Computed values

## an extra Mg atom in amorphous Ti47N33O20, relaxed from the largest voids, mean over sites
DFT-r2SCAN results
remark: a learned potential made the glass
Bader partial charge of magnesium at the transition state of the lowest-activation-energy hop: 1.71 e
Mg Bader volume in the transition state for the lowest-barrier migration hop: 5.0 Å3
atomic magnetic moment of Mg at the saddle of the minimum-barrier hop: 0 Bohr magnetons
d_min(Mg–X), X = any atom, at the lowest-energy-barrier saddle point: 1.91 angstrom